{"formula": "CaKAsTe3", "sg": "#14", "xc": "r²SCAN+rVV10", "net magnetic moment [μB/atom]": 0.00}
{"formula": "LuMn2Si2 (lutetium manganese silicide)", "sg": "#139", "xc": "r2SCAN", "largest atomic moment [μB]": 2.34, "magnetisation [T]": 0.00, "size of the spin polarisation at Fermi level [%]": 0.00, "lead of parallel spins over the best other order [meV per magnetic atom]": -32}
{"formula": "HfTa3C2 (hafnium tantalum carbide)", "sg": "#164", "xc": "r2SCAN", "density [g/cm³]": 14.36, "energy above competing phases [meV/atom]": 35, "cohesive energy [eV/atom]": 8.27, "states at Fermi level [per eV per atom]": 0.38}
{"formula": "NeV54", "sg": "P4/mmm", "case": "no spin", "xc": "r2SCAN", "calculated band gap [eV]": 0.00}